First-principles data

Compound, Symmetry, Theory, Result
Ag1 O3 P1, P21/c, r2SCAN, rms displacement of O along the a axis at 298 K 0.125 Å; rms displacement of O along the b axis at 298 K 0.137 Å; rms thermal displacement of O atoms parallel to c at 298 K 0.134 Å
chromium thorium sulfide CrThS3, Pnma, r2SCAN, rms displacement of S along the a axis at 298 K 0.094 Å; rms displacement of S along the b axis at 298 K 0.084 Å; rms thermal displacement of S atoms parallel to c at 298 K 0.092 Å
calcium copper oxide CaCuO2, Cmcm, r2SCAN, rms displacement of Ca along the a axis at 298 K 0.087 Å; rms displacement of Ca along the b axis at 298 K 0.071 Å; rms thermal displacement of Ca atoms parallel to c at 298 K 0.087 Å; rms displacement of Cu along the a axis at 298 K 0.104 Å; rms displacement of Cu along the b axis at 298 K 0.062 Å; rms thermal displacement of Cu atoms parallel to c at 298 K 0.059 Å
Ba1 Ge4 Rh2 S6, Pbca, r2SCAN, rms displacement of Ge along the a axis at 298 K 0.077 Å; rms displacement of Ge along the b axis at 298 K 0.072 Å; rms thermal displacement of Ge atoms parallel to c at 298 K 0.076 Å; rms displacement of S along the a axis at 298 K 0.085 Å; rms displacement of S along the b axis at 298 K 0.074 Å; rms thermal displacement of S atoms parallel to c at 298 K 0.087 Å
manganese aluminum titanium oxide MnAl2TiO6, R3, r2SCAN+U, rms thermal displacement of O atoms parallel to c at 298 K 0.069 Å; u_rms of O perpendicular to c at 298 K 0.065 Å
B7 Co3 I1 O13, R3c, r2SCAN+U, rms thermal displacement of I atoms parallel to c at 298 K 0.090 Å; u_rms of I perpendicular to c at 298 K 0.088 Å
barium zinc selenide Ba2ZnSe3, Pnma, r2SCAN+rVV10, rms displacement of Ba along the a axis at 298 K 0.111 Å; rms displacement of Ba along the b axis at 298 K 0.098 Å; rms thermal displacement of Ba atoms parallel to c at 298 K 0.105 Å; rms displacement of Zn along the a axis at 298 K 0.108 Å; rms displacement of Zn along the b axis at 298 K 0.116 Å; rms thermal displacement of Zn atoms parallel to c at 298 K 0.106 Å
thallium lutetium telluride TlLuTe2, R-3m, r2SCAN+rVV10, rms thermal displacement of Tl atoms parallel to c at 298 K 0.145 Å; u_rms of Tl perpendicular to c at 298 K 0.154 Å; rms thermal displacement of Lu atoms parallel to c at 298 K 0.111 Å; u_rms of Lu perpendicular to c at 298 K 0.095 Å; rms thermal displacement of Te atoms parallel to c at 298 K 0.105 Å; u_rms of Te perpendicular to c at 298 K 0.099 Å
nickel platinum silicide Ni7PtSi8, P-1, r2SCAN, rms displacement of Ni along the a axis at 298 K 0.065 Å; rms displacement of Ni along the b axis at 298 K 0.064 Å; rms thermal displacement of Ni atoms parallel to c at 298 K 0.071 Å; rms displacement of Pt along the a axis at 298 K 0.057 Å; rms displacement of Pt along the b axis at 298 K 0.056 Å; rms thermal displacement of Pt atoms parallel to c at 298 K 0.065 Å
F1 Ge4 Na5 O16 Pr4, I-4, r2SCAN, rms thermal displacement of Na atoms parallel to c at 298 K 0.168 Å; u_rms of Na perpendicular to c at 298 K 0.125 Å; rms thermal displacement of Pr atoms parallel to c at 298 K 0.078 Å; u_rms of Pr perpendicular to c at 298 K 0.072 Å; rms thermal displacement of Ge atoms parallel to c at 298 K 0.068 Å; u_rms of Ge perpendicular to c at 298 K 0.077 Å
strontium palladium iridium oxide Sr2PdIrO6, C2/m, r2SCAN, rms displacement of Ir along the a axis at 298 K 0.075 Å; rms displacement of Ir along the b axis at 298 K 0.055 Å; rms thermal displacement of Ir atoms parallel to c at 298 K 0.065 Å; rms displacement of O along the a axis at 298 K 0.100 Å; rms displacement of O along the b axis at 298 K 0.090 Å; rms thermal displacement of O atoms parallel to c at 298 K 0.094 Å
MgCdSn2As4, I-4, r2SCAN+rVV10, rms thermal displacement of As atoms parallel to c at 298 K 0.111 Å; u_rms of As perpendicular to c at 298 K 0.108 Å
CuAuIn2Te4, I-42m, r2SCAN+rVV10, rms thermal displacement of Te atoms parallel to c at 298 K 0.119 Å; u_rms of Te perpendicular to c at 298 K 0.127 Å
Ge1 Mn1 O4 Zn1, Pnma, r2SCAN+U, rms displacement of Ge along the a axis at 298 K 0.077 Å; rms displacement of Ge along the b axis at 298 K 0.075 Å; rms thermal displacement of Ge atoms parallel to c at 298 K 0.060 Å; rms displacement of O along the a axis at 298 K 0.092 Å; rms displacement of O along the b axis at 298 K 0.089 Å; rms thermal displacement of O atoms parallel to c at 298 K 0.078 Å
Be2 N3 P1, Cmc21, r2SCAN, rms displacement of Be along the a axis at 298 K 0.065 Å; rms displacement of Be along the b axis at 298 K 0.064 Å; rms thermal displacement of Be atoms parallel to c at 298 K 0.065 Å; rms displacement of P along the a axis at 298 K 0.045 Å; rms displacement of P along the b axis at 298 K 0.045 Å; rms thermal displacement of P atoms parallel to c at 298 K 0.044 Å
barium iridium hydride Ba3Ir2H12, P-3m1, r2SCAN, rms thermal displacement of Ba atoms parallel to c at 298 K 0.127 Å; u_rms of Ba perpendicular to c at 298 K 0.119 Å; rms thermal displacement of Ir atoms parallel to c at 298 K 0.103 Å; u_rms of Ir perpendicular to c at 298 K 0.105 Å; rms thermal displacement of H atoms parallel to c at 298 K 0.185 Å; u_rms of H perpendicular to c at 298 K 0.176 Å